First-principles data

Co$_{3}$GaMn$_{2}$ [Cmmm, no. 65] by PET-OMat-S (machine-learned potential) -> lowest zone-center optical phonon frequency (negative if imaginary) 111.5 cm^-1
CuKO [I4/mmm, no. 139] by HISS -> lowest zone-center optical phonon frequency (negative if imaginary) 64.68 cm^-1
ILaS [R$\bar{3}$m, no. 166] by rev-vdW-DF2 -> lowest zone-center optical phonon frequency (negative if imaginary) 46.30 cm^-1, mean phonon thermal conductivity κ$_{ph}$ at a temperature of 300 K 2.321 W/(m K), lattice contribution to the thermal conductivity normal to the c axis at 300 K 3.138 W/(m K), lattice thermal conductivity κ$_{L}$ along c at 300 K 0.688 W/(m K), average κ$_{L}$ at 300 K (isotopically pure) 2.325 W/(m K)
Pd$_{2}$Si [P4/nmm, no. 129] by PET-OMat-S (machine-learned potential) -> lowest zone-center optical phonon frequency (negative if imaginary) 72.85 cm^-1
rutile HfO$_{2}$, at 2.5 GPa by GGA-PBEsol -> lowest zone-center optical phonon frequency (negative if imaginary) 92.44 cm^-1
AlB3P2Sb2 [Cmm2], at 12 GPa by PET-MAD-S 1.6 (machine-learned potential) -> lowest zone-center optical phonon frequency (negative if imaginary) 85.29 cm^-1
AlAs$_{2}$BaCu [I$\bar{4}$m2, no. 119] by PET-OMAD-S (machine-learned potential) -> lowest zone-center optical phonon frequency (negative if imaginary) 61.94 cm^-1
MoNZr [P4/nmm, no. 129], at 8 GPa by GGA-PBEsol -> lowest zone-center optical phonon frequency (negative if imaginary) 138.8 cm^-1